Simulation summary

crystal	space group	case	functional	remark	result
MgZnO2 (magnesium zinc oxide)	P3m1	neutral V_Zn defect, biaxial ε_∥ = -1% on (0001), 36 atoms/cell	PBE	-	M_tot per cell 2 μ_B; largest on-site spin moment 0.266 μ_B
Sr2ZrTiO6 (strontium zirconium titanium oxide)	Fm-3m	-	WC	-	volume 12.9 Å^3/atom
FeCrSi2 (iron chromium silicide)	P21	(001) surface plane, 4.5 Å slab	PBEsol	-	total magnetic moment per atom 0.63 Bohr magnetons per atom
Fe2 S1 Se1	P4mm	ultrathin sheet, 1L	LDA	doubtful: it includes the strain energy of another functional's geometry	ΔH_f -0.40 eV atom⁻¹
C2 Ge1 Si3	C2	-	SevenNet-0 (machine-learned potential)	-	volume 13.3 Å^3/atom
CoAl	-	(100) film, about 8 Å thick (on the ordered crystal's own axes), with Si for the outermost Al	PBE	-	workfunction 4.46 eV
famatinite Cu3SbS4	I-42m	-	optB88-vdW	-	density of states within about 0.4 eV of the Fermi energy 0.304 states/eV per atom
rock-salt lead monoselenide	Fm-3m	(001) surface plane, 15.4 Å slab	WC	-	ionization potential (IP) 4.47 eV